Calculated properties

In3Al4P2As5 [P1, #1], point defect Se_P (site 2 of 2), site fraction 1/4 / r2SCAN / lattice parameter a: 4.121 Å / cell parameter along the b axis: 9.193 Å / unit cell dimension c: 10.10 Å / ⟨d⟩ from the doped site to its 4 NNs: 2.670 Å / relative change in volume per atom: 1.564 %
ordered Sn0.75Ge0.25Te [P4/mmm, #123] / r2SCAN / lattice parameter a: 4.443 Å / unit cell dimension c: 12.51 Å / mass density: 6.313 g cm⁻³ / average nearest-neighbor distance: 3.078 Å / mean bond length at the Te site for 6-fold coordination: 3.138 Å
KPtF6 [R-3m] / r2SCAN / lattice parameter a: 7.505 Å / unit cell dimension c: 7.282 Å / mass density: 4.883 g cm⁻³ / average nearest-neighbor distance: 2.012 Å / minimum distance between any two atoms: 1.898 Å
ordered In0.125Ga0.875As [Pm, #6], point defect Ge_Ga (site 2 of 7), site fraction 1/14 / r2SCAN / lattice parameter a: 7.041 Å / cell parameter along the b axis: 4.065 Å / unit cell dimension c: 13.45 Å / ⟨d⟩ from the doped site to its 4 NNs: 2.518 Å / relative change in volume per atom: 1.166 %
Si5C7 [Pm, #6] / r2SCAN / lattice parameter a: 5.305 Å / cell parameter along the b axis: 3.014 Å / unit cell dimension c: 7.485 Å
Ga3AlPSb3 [P3m1] / HSE06 / lattice parameter a: 4.209 Å / unit cell dimension c: 13.89 Å / mass density: 4.926 g cm⁻³ / average nearest-neighbor distance: 2.544 Å / minimum distance between any two atoms: 2.391 Å
Nb3Ru4Ga [R-3m, #166], point defect Pd_Ru (next to 3 Ga, 5 Nb and 6 Ru), Pd doping level: 6.25% / r2SCAN / lattice parameter a: 4.385 Å / unit cell dimension c: 21.98 Å / ⟨d⟩ from the doped site to its 14 NNs: 2.906 Å / relative change in volume per atom: 0.611 %
A15 Nb3Pt [Pm-3n, #223], point defect Hf_Pt, site fraction 1/8 / r2SCAN / lattice parameter a: 5.194 Å / ⟨d⟩ from the doped site to its 12 NNs: 2.933 Å / relative change in volume per atom: 1.314 %